First-principles data

An O atom (bonded to 1 Ga and 3 Zn; 3.13 Å from the defect) at an O vacancy holding two H (charge +2; as one H on metal and a hydroxyl; the missing O was bonded to 3 In and 1 Zn; nearest metals In at 2.1 Å, In at 2.1 Å, Zn at 2.5 Å, In at 2.6 Å and Zn at 3.2 Å) in In-Ga-Zn oxide (amorphous, 2:1:3 metal atomic ratio) was studied in r2SCAN (remark: not checked against measurements; a learned potential made the glass; without the cell's charged background, about 0.2 eV higher per unit of positive charge; with the core hole its sign may differ), where its O 1s BE shift (initial state only) vs. mean O BE of the defect-free film equals 0.26 eV and its initial-state O 1s core-level binding energy shift relative to the same atom in the defect-free structure equals 0.12 eV. An O atom (of a hydroxyl; neighbours In at 2.15 Å (which has 6 O), In at 2.24 Å (6 O), In at 2.39 Å (5 O); H at 0.981 Å; 0.98 Å from the defect) at interstitial H (charge +1; as a hydroxyl; nearest metals Ga at 2.6 Å, In at 2.6 Å, Ga at 2.7 Å, In at 2.8 Å and In at 3.0 Å) in In-Ga-Zn oxide (amorphous, 2:3:1 metal atomic ratio) (broadening of 1 eV, energy axis shifted so the ZnO peak matches experiment) was studied in r2SCAN with a full core hole (remark: not checked against measurements; a learned potential made the glass), where its O K-edge σ_abs at peak 1 of 2 equals 1.27 Mb and its σ_peak (O K-edge, 2nd of 2 peaks) equals 0.40 Mb. Within r2SCAN, Zn_Al in Ga3AlP4 [#215] (chemically ordered alloy) is found to have a QTAIM charge of the Zn atom with the defect in the -1 charge state of 0.65 e. A Ga atom (bonded to 4 O; 2.77 Å from the defect) at an O vacancy holding two H (charge +2; as one H on metal and a hydroxyl; the missing O was bonded to 2 In and 2 Ga; nearest metals Ga at 2.0 Å, In at 2.3 Å, Ga at 2.3 Å, In at 3.0 Å and In at 3.3 Å) in amorphous In-Ga-O with In:Ga = 1:1 was studied in HSE06 on r2SCAN geometries (remark: such values missed their lab check; a learned potential made the glass), where its ⁷¹Ga quadrupole coupling constant (C_Q) equals 24.2 MHz. The (Sc_Si + C_i) complex in 4H-SiC (lowest-energy configuration for each charge state) was studied in r2SCAN (remark: not checked against measurements), where its ΔV_rel (q = -1, E_F = E_V) equals 19.8 Å³, its relaxation volume ΔV_rel of the -1 charge state, Fermi energy at the conduction band edge equals 19.4 Å³, its gradient of formation energy against tensile biaxial strain, (001) plane, charge -1, p-type limit (E_F at VBM) equals -635 meV/%, its strain derivative of the defect formation energy for uniaxial stress along [100] (tensile strain positive), charge state -1, E_F at the VBM, minimum over defect orientations equals -302 meV/% and its strain coefficient of the formation energy (tension positive) for uniaxial loading along [100] with free lateral relaxation, most positive over orientations, charge -1, Fermi level at E_V equals -158 meV/%. Within PBEsol, zinc blende AlN with In on 8.33% of the cation sites and Lu on 8.33% of the cation sites (stress-free, one quasi-random Al40In4Lu4N48 cell) (remark: not checked against measurements) is found to have a ΔE relative to wurtzite of 46.4 meV per formula unit. gaseous ZnEt2(py) (name: diethyl(pyridine)zinc) was studied in G0W0@ωB97X-D3(BJ)//ωB97X-D3(BJ) (remark: not checked against measurements), where its electron binding energy of occupied level 2, numbered downward from the highest with degenerate levels taken together equals 9.0 eV, its electron binding energy of occupied level 3, numbered downward from the highest with degenerate levels taken together equals 10.2 eV, its electron binding energy of occupied level 4, numbered downward from the highest with degenerate levels taken together equals 11.3 eV, its electron binding energy of occupied level 5, numbered downward from the highest with degenerate levels taken together equals 11.6 eV, its electron binding energy of occupied level 6, numbered downward from the highest with degenerate levels taken together equals 11.6 eV and its electron binding energy of occupied level 7, numbered downward from the highest with degenerate levels taken together equals 11.9 eV. An O atom (neighbours Ga at 1.87 Å (which has 4 O), Ga at 1.87 Å (4 O), Ga at 2.10 Å (4 O); 2.22 Å from the defect) at an O vacancy holding one H (charge -1; as H on metal; the missing O was bonded to 3 Ga; nearest metals Ga at 2.0 Å, Ga at 2.0 Å, Ga at 2.6 Å, Ga at 2.7 Å and Ga at 3.0 Å) in amorphous Ga2O3 was studied in LAK on r2SCAN geometries (remark: such values missed their lab check; a learned potential made the glass; metals trap two of the electrons; the sign means little, as η is near 1), where its ¹⁷O NMR quadrupolar coupling parameter C_Q equals 5.10 MHz and its quadrupolar asymmetry parameter η_Q equals 0.99. Within harmonic transition-state theory on rev-vdW-DF2, dissociation of adsorbed SiH4 into SiH3* and H* on Si-terminated TaSi2(10-12) bearing 7.9 CH3O per nm² (A = 1.53 nm²) (remark: this method missed its lab check on clean surfaces' barriers; the surface itself rearranges; the layer rearranges into a lower form than its reference; an adsorbed state may be short-lived; it may split as it lands; the layer has a lower arrangement that the search missed; counts from the reactant's rearranged layer; the top may be too high, as its layer is in a higher form than the reactant's; the search may have missed a lower arrangement of the layer; may include a further rebuilding of the surface) is found to have a log10 of the forward rate constant in s⁻¹ at 200 °C of 7.9, a log10 of the forward rate constant in s⁻¹ at 300 °C of 8.3 and a log10 of the forward rate constant in s⁻¹ at 400 °C of 8.5. Within r2SCAN, the Si vacancy near the interface of a SiO2 layer on 4H-SiC(1-100) (site coordinated to 4 C in the 4H-SiC layer, at a distance of 5.5 Å from interface 1) (remark: one site in one model; the defect moves or rebonds away from this site; the same calculation in HSE06 missed its lab check) is found to have a U_eff (q = +1) of 0.79 eV, a U_eff (q = 0) of -0.31 eV and a U_eff (q = -1) of 0.75 eV. the scission of the B–O bond in the borosilicate glass model cluster BF2-OSi(OH)3 by aqueous H2F3⁻ (3 additional explicit water molecules, 1 M etchant, associative mechanism) was studied in r2SCAN-D4/SMD//B3LYP-D4 (remark: this method missed its lab check; in ωB97M-V/SMD it lies below a neighboring minimum, so is no barrier from that side), where its ΔG(separated reactants → TS2) at 25 °C (H transfer) equals -33.3 kJ/mol. Within r2SCAN on PBEsol geometries, randomly placed S atoms on Mo sites in Mo [Im-3m] (12.0 per 100 lattice sites) is found to have an approximate Mo share of the projected DOS at the Fermi level of 98 % and an approximate S share of the projected DOS at the Fermi level of 2 %. An O atom (bonded to 1 In, 1 Ga and 1 Zn; 3.76 Å from the defect) at an O vacancy (charge +2; the missing O was bonded to 2 In, 1 Ga and 1 Zn; nearest metals In at 2.1 Å, Ga at 2.4 Å, In at 2.7 Å, Zn at 2.7 Å and In at 3.5 Å) in In-Ga-Zn oxide (amorphous, 2:1:1 metal atomic ratio) was studied in r2SCAN (remark: such values missed their lab check; a learned potential made the glass), where its ¹⁷O NMR quadrupolar coupling parameter C_Q equals 4.90 MHz and its quadrupolar asymmetry parameter η_Q equals 0.23. V_O near the GeO2/Ge(111) interface (1.4 Å deep in the a-GeO2 layer measured from interface 1, bonded to 2 Ge) was studied in TASK (remark: one site in one model; shallow levels aren't counted), where its charge state stable for all Fermi levels in the Ge band gap equals 0.00 e. Within r2SCAN+rVV10, a surface Ti atom (bonded to 8 Si, and to Cl of the adsorbate; 0.1 Å above the adsorbate-free surface's top heavy atom; one of 2 alike) beside intact adsorbed WCl5 on clean C54-TiSi2(001) slab (surface coverage 0.64 nm⁻²) (remark: the thin slab distorts; the surface is metastable, as it has a lower form; at best metastable, as a reacted form is lower) is found to have a minimum Ti–Si bond length of 2.60 Å, a d_max(Ti–Si) of 2.84 Å and a Ti(surface)-Cl(adsorbate) bond distance of 2.64 Å. Within r2SCAN+rVV10, the reaction La-O + H2S → La-SH + H-O of one molecule with one La-O bond in a-La2Si2O7 (one scissile bond of 2.41 Å picked for a low-energy TS, attacked La centre bearing 7 O, departing O bearing 1 Si and 2 La at 97° and 121° to the scissile bond) (remark: this method missed its lab check on reaction energies; a learned potential made the glass; other bonds change too; the search is unsure in glasses with a metal; the attacked bond doesn't fully break) is found to have a reaction energy relative to the gas-phase molecule and the pristine glass (negative = exothermic) of -0.76 eV. Within r2SCAN, the Co-F complex formed by replacing two Cu atoms with one Co and one F in Cu [#225] (108-site supercell, r = 4.61 Å, lattice-site spacing 4.37 Å, no neighbours of the host in common) (remark: a lower filling of the d orbitals may be missing) is found to have a local magnetic moment on Co of 1.87 μB and a local magnetic moment on F of 0.00 μB. an antiparallel bilayer of MgCl2 on ZrS2 with its upper layer shifted 1/6 of the cell's long diagonal from AbC CbA stacking (sites lettered from the bottom, anions upper-case, strained to a shared lattice, AbC AcB at 1/3) was studied in r2SCAN+rVV10 (remark: not checked against measurements), where its stacking energy with respect to AbC AcB equals 36.03 meV per unit cell, its distance from the top atomic plane of the lower layer to the bottom atomic plane of the upper layer equals 3.423 Å and its potential step (top vacuum minus bottom vacuum) equals 90.5 mV. Within r2SCAN, Be_Ba in tetragonal perovskite BaTiO3 (remark: the perfect host is probably unstable at 0 K; this charge state isn't settled) is found to have a closest beryllium–oxygen distance, charge state +2 of 1.53 Å, a distance of the Be atom from the lattice site, charge +2 of 1.46 Å, a closest beryllium–oxygen distance, charge state 0 of 1.72 Å and a distance of the Be atom from the lattice site, charge 0 of 1.57 Å. Within PBEsol, the band of the antisymmetric deformation of CH3 bonded to three Ru (2 modes per cell) at the reacting site after the step NMe2* → NMe* + CH3* (earlier: NMe2 is adsorbed alone) on bare ruthenium (0001) substrate (simulation cell of 1.0 nm²) (remark: such values missed their lab check in r2SCAN+rVV10; the product may have lower forms) is found to have a harmonic vibrational frequency (intensity-weighted average) of 1225 cm-1. Within r2SCAN on r2SCAN+rVV10 geometries, a C atom (in C5H7O2; bonded to H and 2 C) of reacted acetylacetone (enol) (split into C5H7O2 (on Ti) and H (on O)) on TiO2(110) (rutile, clean surface) (surface coverage 0.87 nm⁻²) (remark: other products may be lower) is found to have a net Bader charge of the carbon atom in the ground state of -0.01 e, a Bader charge of C with the core hole (hole charge included) of -1.26 e and a number of electrons gained by the adsorbate on core-hole formation from Bader analysis, which overestimates the charge transfer of 0.24. a regular Si-Si bond with added OH near the interface of Si4O5N2 on Si(001) (1.0 Å into the Si from interface 1) was studied in TASK (remark: one site in one model; a lower structure may be missing; the defect moves or rebonds away from this site; the same calculation in HSE06 missed its lab check), where its thermodynamic transition level ε(+1/-1) relative to the Si valence band maximum equals 0.66 eV. Within r2SCAN, vacancy-mediated migration of iridium in Re [#194] (substitutional on the Re site, paired with V_Re) (remark: this method missed its lab check on differences between solutes) is found to have an activation energy of diffusion with equilibrium vacancies of 5.67 eV and an activation energy for diffusion with a frozen-in vacancy concentration of 2.41 eV. Within r2SCAN, an extra Ge atom in amorphous TiO2 (charge +2, mean over cells' lowest sites) (remark: this method missed its lab check; a learned potential made the glass) is found to have a nearest-neighbor distance of Ge of 1.89 Å.